ωB97M-V/SMD//B3LYP-D4 with no outer waters predicts that the uptake of dissolved CH₄N₂S by the aqueous [Cu(H₂O)₄]⁺ cation to form [Cu(CH₄N₂S)(H₂O)₃]⁺ with loss of one H₂O (ligand, in any protonation state: thiourea) (remark: this method missed its lab check; the method's mean absolute error on like measurements is 8.1 log units) has a log10 of the binding constant at 25 °C of 7.5 and a standard Gibbs energy of reaction at 25 °C of -43.0 kJ/mol.
PBE0-D3(BJ)/SMD//B3LYP-D4 with no outer waters gives the aqueous equilibrium [PbCl(H2O)3]⁺ + Cl⁻ ⇌ [PbCl2(H2O)] + 2 H2O (remark: the same calculation in ωB97M-V/SMD missed its lab check; the method's mean absolute error on like measurements is 8.8 log units) a log10 of the binding constant at 25 °C of 9.8.
PBE0-D3(BJ)/SMD//B3LYP-D4 with 12 explicit outer waters gives the aqueous equilibrium [Fe(NH3)5(H2O)]²⁺ + NH3 ⇌ [Fe(NH3)6]²⁺ + H2O (remark: the same calculation in ωB97M-V/SMD missed its lab check; the method's mean absolute error on like measurements is 2.2 log units) a log10 of the binding constant at 25 °C of 2.4.
ωB97M-V/SMD//B3LYP-D4 with no outer waters predicts that F⁻ coordination to aqueous [TiF₅(H₂O)]⁻ that releases H₂O and forms [TiF₆]²⁻ (remark: this method missed its lab check; the method's mean absolute error on like measurements is 8.1 log units) has a log10 of the binding constant at 25 °C of 15.0 and a standard Gibbs energy of reaction at 25 °C of -85.9 kJ/mol.